Computed values

## monoclinic Y3GeTe2 (space group No. 12)
HSE06 results
density of states N(E) averaged over approximately EF ± 0.4 eV: 0.295 states/eV per atom

## CaPb2O2Cl2, Sb dopant on a Pb site (SbPb) in a sheet, 1 in 10
GGA-PBEsol results
remark: doubtful
electron affinity (EA): 3.40 eV

## In3GaS4Te2 (space group Cm), N substituting for S (site 4 of 4), 1 in 12
PET-OMAD-S (machine-learned potential) results
substitution energy E_sub: 2.83 eV

## orthorhombic PuBr3 (plutonium tribromide) (space group No. 63)
HSE06+D3(BJ) results
maximum local spin moment: 4.814 μB

## La4InGe (space group P21/m), neutral La vacancy (next to 2 Ge and 1 In), 24-atom cell
HISS results
density of states N(E) averaged over approximately EF ± 0.4 eV: 0.776 states/eV per atom

## monoclinic B3NPAs (space group No. 8)
PET-MAD-S 1.6 (machine-learned potential) results
softest optical mode frequency at q = 0 (negative if unstable): 151.0 cm^-1

## Hf2CSe (space group P63/mmc), (11-20) surface, 8.5 Å film
rev-vdW-DF2 results
remark: doubtful: it includes the strain energy of another functional's geometry
E_surf: 2.41 J/m^2

## tetragonal Rb4IrO4 (space group No. 87), neutral O self-interstitial (O_{i}), 36-atom cell, from the pure elements
LDA results
remark: not the ground state; doubtful: it includes the strain energy of another functional's geometry
energy of formation: -1.44 eV